Calculated properties

Within ωB97M-V/SMD//B3LYP-D4, the second intermediate in the aqueous cleavage of the Si-Ge bond of Si(OH)2F-GeH3 (a cluster model of SiGe) by HF (3 further explicit waters, etchant at 1 mol/L, associative path; at this point: with the bond broken and a new group on the center) is found to have an intrinsic atomic orbital charge on the central Si of 2.06 e and an intrinsic atomic orbital charge on the leaving Ge of -0.31 e.
TS3, Si-Ge scission of Si(GeH<sub>3</sub>)<sub>2</sub>(OH)-GeH<sub>3</sub> (SiGe cluster) by HF<sub>2</sub>⁻ + NH<sub>4</sub>⁺, aqueous (3 further explicit waters, etchant at 1 mol/L, its parts already together, associative path; at this point: 2 H transfers) was studied in ωB97M-V/SMD//B3LYP-D4, where its intrinsic atomic orbital charge on the central Si equals 1.17 e and its intrinsic atomic orbital charge on the leaving Ge equals -0.13 e.
the third transition state (TS3) in the aqueous cleavage of the Si-Si bond of Si(SiH<sub>3</sub>)F<sub>2</sub>-SiH<sub>3</sub>, a cluster model of silicon, by OH⁻ (2 further explicit waters, etchant at 1 mol/L, associative path; at this point: H transfer) was studied in ωB97M-V/SMD//B3LYP-D4, where its intrinsic atomic orbital charge on the central Si equals 1.62 e and its intrinsic atomic orbital charge on the leaving Si equals -0.11 e.